Computed values

[DFT-PBEsol] Sr2ZnPBi (P2_1/m, No. 11), (010) face, 4.5 Å film: computed min. direct gap = 1.187 eV
[MACE-MPA-0 (machine-learned potential)] intermetallic CoNi3Al3 (Imm2, No. 44): V/N = 12 Å^3/atom
[DFT-r2SCAN] MgRh2ZnGa2 (P-3m1), neutral Mg vacancy, 36-atom cell: mean outward relaxation of the nearest neighbours around the defect = -0.088 Å, displacement d_max of the most displaced host atom = 0.290 Å
[DFT-HSE06] intermetallic AuAl7 (Fm-3m, No. 225), indium incorporated on the aluminum sublattice (next to 12 Al), 1 in 56 (remark: doubtful): density of states N(E) averaged over approximately EF ± 0.4 eV = 0.313 states/eV per atom
[DFT-r2SCAN] intermetallic Ti2WCu4Al (P2_1/m, No. 11), (010) face, 5.0 Å film: vacuum work function = 3.8 eV
[DFT-r2SCAN] intermetallic Au2Cu13 (P-1, No. 2), (010) face, 10.8 Å film: E_surf = 1.6 J m⁻²
[HSEsol] intermetallic SrCa4Ag2 (P2_1/m, No. 11): density of states N(E) averaged over approximately EF ± 0.4 eV = 0.688 states/eV per atom
[r2SCAN+rVV10] intermetallic Sc2HfZr2Co2 (P1, No. 1) (remark: doubtful: it includes the strain energy of another functional's geometry): E_form = -0.2 eV per atom
[DFT (LDA)] elemental gallium-III (I4/mmm, No. 139): density of states N(E) averaged over approximately EF ± 0.4 eV = 0.384 states/eV per atom
[DFT-r2SCAN] Pd4AgO8 (palladium silver oxide) (C2/m, No. 12), (110) face, 15.6 Å film: average nearest-neighbour interatomic distance = 1.997 Å, extent of the slab's atomic coordinates along the surface normal = 14.94 Å, closest atom–atom distance = 1.902 Å
[DFT-r2SCAN] ScRuPb2O6 (scandium ruthenium lead oxide) (P2_1/c, No. 14), neutral lead-on-scandium antisite defect, 40-atom cell (remark: not the ground state): density of states N(E) averaged over approximately EF ± 0.4 eV = 0.148 states/eV per atom, spin polarization near the Fermi level = -53.87 %, net spin magnetization integrated over the cell = 11 Bohr magnetons, largest local magnetic moment (spin contribution) = 1.842 Bohr magnetons
[r2SCAN+SOC] intermetallic CaLa2Zn (P4/mmm, No. 123), neutral lanthanum vacancy, 32-atom cell: density of states N(E) averaged over approximately EF ± 0.4 eV = 1.098 states/eV per atom
[PBEsol+SOC] YCoRuGe2 (yttrium cobalt ruthenium germanide) (I-4m2, No. 119), (100) face, 4.0 Å film (remark: doubtful): magnetic moment per atom = 0.2 μB/atom
[HSEsol] ordered MgSe0.5Te0.5 (P4/mmm, No. 123): computed min. direct gap = 1.622 eV
[PET-OMat-S (machine-learned potential)] intermetallic CrFe3Co4 (Fmm2, No. 42): bulk modulus = 120 GPa
[MS-B86bl] intermetallic TiPt6Zn (P4/mmm, No. 123): density of states N(E) averaged over approximately EF ± 0.4 eV = 0.560 states/eV per atom
[HSE06+D3] ordered InTe0.25Se0.5S0.25 (P2/m, No. 10): computed band gap Eg = 1.3 eV
[r2SCAN+SOC] CsBi2F7 (Cmmm), (100) surface, 7.3 Å film (remark: doubtful: it includes the strain energy of another functional's geometry): E_surf = 0.3 J m⁻²
[optB88-vdW] ordered Sn0.4Si0.6 (I-4m2, No. 119), boron incorporated on the silicon sublattice (site 1 of 3), 16.7% B: computed gap between the highest occupied and lowest unoccupied levels = 0.000 eV
[DFT-r2SCAN] VTc (Pm-3m), Fe substituting for Tc, 1 in 16: substitution energy = 1.3 eV
[DFT-PBEsol] LaScRhSi2 (lanthanum scandium rhodium silicide) (I-4m2, No. 119), (100) face, 8.3 Å film: E_surf = 1.7 J m⁻²
[BEEF-vdW] B4AlSbP2As2 (Imm2, No. 44): density of states N(E) averaged over approximately EF ± 0.4 eV = 0.124 states/eV per atom
[GW (G₀W₀@PBEsol)] Ca2MgS3 (Immm), (001) surface, 11.6 Å film: computed min. direct gap = 3.939 eV
[DFT-r2SCAN] HfMoN (P4/nmm): density of states N(E) averaged over approximately EF ± 0.4 eV = 0.383 states/eV per atom
[DFT-r2SCAN] intermetallic NbWMo3 (I4mm, No. 107), (100) face, 9.5 Å film: vacuum work function = 3.9 eV
[r2SCAN+SOC] HfRh6Si4 (hafnium rhodium silicide) (P-6m2, No. 187), neutral rhodium-on-silicon antisite defect (9-fold site), 33-atom cell: density of states N(E) averaged over approximately EF ± 0.4 eV = 0.590 states/eV per atom
[DFT-PBEsol] InBiSe2 (indium bismuth selenide) (R3m, No. 160), (11-20) face, 8.4 Å film: E_surf = 0.3 J m⁻²
[MACE-MPA-0 (machine-learned potential)] intermetallic MgPtIn (I4mm, No. 107): wavenumber of the lowest-lying optical phonon at the Brillouin zone centre (negative if imaginary) = 93.75 cm-1
[DFT-r2SCAN] Zr3W3Al2C4 (zirconium tungsten aluminum carbide) (P3m1, No. 156), neutral aluminum vacancy (next to 6 Al, 3 W and 3 Zr), 48-atom cell: density of states N(E) averaged over approximately EF ± 0.4 eV = 0.475 states/eV per atom
[r2SCAN+D3(BJ)] ordered AlSCl0.5Br0.5 (Cm, No. 8), neutral sulfur vacancy (site 2 of 2), 36-atom cell, from the pure elements: E_form = 4.2 eV
[DFT-HSE06] Ca2ScBiO6 (calcium scandium bismuth oxide) (P2_1/c, No. 14), arsenic incorporated on the bismuth sublattice, 1 in 4 (remark: doubtful: it includes the strain energy of another functional's geometry): substitution energy = -1.7 eV
[DFT-PBEsol] Hf4ZnN2 (hafnium zinc nitride) (P2_1/m, No. 11), neutral interstitial hydrogen atom, 28-atom cell, from the pure elements: E_form = -0.7 eV